Calculated properties

* strontium fluoride (Pnma, #62), under +1.2% shear between [001] and [010]: revPBE+D3(BJ) strain energy Es 0.067 meV per atom, τ 0.099 GPa
* rubidium hexafluoronickelate(IV) (Fm-3m, #225), (001) biaxial strain, ε = +3%: PET-OMat-S+D3(BJ) (machine-learned potential) strain energy Es 2.843 meV per atom, mean in-plane stress σ∥ (positive = tensile) 0.878 GPa
* ordered Hf0.5Zr0.5TeSe, two-dimensional structure, biaxially strained in plane by -0.8%: DFT-PBE strain energy Es 1.269 meV per atom, mean normal membrane stress (tension positive) -0.577 N/m
* Si2CGe (R3m, #160), +3% [0001] uniaxial strain: PET-OMat-S (machine-learned potential) strain energy Es 6.609 meV per atom, uniaxial stress (+ tensile, − compressive) 4.401 GPa
* ordered In0.4Ga0.2Al0.4As (R3m, #160), (11-20) biaxial strain, ε = -3%: DFT-PBEsol strain energy Es 18.43 meV per atom, mean in-plane stress σ∥ (positive = tensile) -3.956 GPa
* ordered Sc0.5In0.5N (R-3m, #166), +3.6% equibiaxial strain in (0001), other strain components zero: PET-OMat-S (machine-learned potential) strain energy Es 41.73 meV per atom, mean in-plane stress σ∥ (positive = tensile) 13.89 GPa
* TiMo7 (C2/m), -3% uniaxial strain along [001], other dimensions held: DFT (LDA) (remark: doubtful) strain energy Es 18.93 meV per atom
* BeY3PS4 (P-43m, #215), (001) biaxial strain, ε = -4.5%: PW91 strain energy Es 30.85 meV per atom, mean in-plane stress σ∥ (positive = tensile) -5.020 GPa